First-principles data

[r2SCAN+rVV10 with HSE06 band edges] 1T-SnSeS, point defect Al_Sn: number of unpaired electrons in the +1 charge state = 0.00, number of unpaired electrons in the 0 charge state = 1, number of unpaired electrons in the -1 charge state = 0.00
[DFT-r2SCAN] Ba1 Co1 La2 S5(101) surface (I4/mcm), top layer a half-occupied layer of S, then La: local moment on the cobalt atoms nearest the surface = 2.29 μB
[DFT-r2SCAN] Ca3 Sn2 Sr1(010) surface (Pmc2_1), top layer Ca, then Sn: vertical relaxation of surface calcium (negative towards the centre of the slab) = -0.31 Å
[DFT-r2SCAN] CoNi5 (P4/mmm), (100) surface, ending in half a plane of CoNi2 over 3 Ni: surface energy = 2.57 J m-2
[DFT-r2SCAN] La2CuSbS6 (P21/c), (001) surface, ending in half a plane of S over CuSb: E_vac − EF = 5.46 eV
[r2SCAN with HSE06 band edges] SrCuInS3 (P21/m), Ho on Sr's site, in the growth that favours it most (remark: further charges may be stable): formation energy (EF = Eg/2) = 1.13 eV
[DFT-HSE06] Be1 Sb2 Si1(110) surface (I-42d), top layer Sb, then BeSi, from the bulk band edges: ionization energy = 4.98 eV
[r2SCAN with HSE06 band edges] Mg1 P2 Si1 (Pna2_1), point defect Si_Mg (remark: further charges may be stable): emission FWHM at room temperature for hole capture in charge state +1 = 0.31 eV
[r2SCAN+rVV10] C15H13F (Cc), small electron polaron: self-trapping energy = 0.06 eV, level depth from the CBM (E_CBM − E) = 0.35 eV, lattice distortion energy = 0.29 eV
[r2SCAN with HSE06 band edges] ferroelectric LiTaO3, point defect O_i, in the growth that favours it most: formation energy (EF = Eg/2) = 2.99 eV
[DFT-HSE06] SrZr0.625Hf0.375O3 (I4/mcm), randomly mixed alloy (remark: The cell didn't keep the structure that is given, since the atoms of one kind of site moved 0.36 Å together, so its values are those of a distorted form): theoretical band gap = 5.45 eV
[DFT-r2SCAN] Ga3 O14 Si2 Sr3 Ta1(10-10) surface (P321), top layer O, then Sr: surface energy = 1.04 J m-2